OFR2 run on TiW3O8 (space group P2, No. 3) (remark: doubtful: it includes the strain energy of another functional's geometry) finished: energy of mixing from WO2 and TiO2 in the Pbcn structure = 77.06 meV/atom
r2SCAN meta-GGA run on A15 niobium-tin (space group Pm-3n, No. 223), substitutional Ga impurity at the Sn site, 1 in every 8 substituted finished: density of states within about 0.4 eV of the Fermi level = 1.112 states/eV per atom